Calculations on a Zn atom (neighbours O at 1.99, 2.00 and 2.03 Å; H at 1.73 Å; nearest metal Zn at 2.73 Å; 1.73 Å from the defect) at an O vacancy holding one H (charge +1; as H on metal; the missing O was bonded to 1 In, 1 Ga and 1 Zn; nearest metals In at 2.1 Å, Zn at 2.4 Å, Ga at 3.3 Å, In at 3.5 Å and Zn at 3.7 Å) in InGaZnO4 in a low-density amorphous state at 5.24 g/cm³ with HSE06 on r2SCAN geometries (remark: such values missed their lab check; a learned potential made the glass; includes a lasting rearrangement of the glass) yield a ⁶⁷Zn NMR quadrupolar coupling parameter C_Q of 14.4 MHz and an electric field gradient asymmetry parameter of 0.89.

With LAK on r2SCAN geometries, we obtain for a Zn atom (bonded to 4 O; 3.87 Å from the defect) at an O vacancy (charge 0; the missing O was bonded to 1 In, 2 Ga and 1 Zn; nearest metals Ga at 1.7 Å, Ga at 1.7 Å, Zn at 1.8 Å, In at 2.7 Å and Ga at 3.2 Å) in amorphous multicomponent oxide with In, Ga and Zn cations in a mole ratio of 1:3:6 (remark: such values missed their lab check; a learned potential made the glass) a ⁶⁷Zn NMR quadrupolar coupling parameter C_Q of 23.3 MHz.